DFT results

compound, symmetry, functional, maximum on-site magnetic moment [Bohr magnetons], magnetic polarization J [T], magnitude of the spin polarisation of the Fermi-level density of states [%], energy gain of the FM state over the most stable alternative spin configuration [meV per magnetic atom]
manganese indium titanium telluride (Mn2InTiTe5), No. 123, r²SCAN+rVV10, 4.16, 0.00, 0.00, -41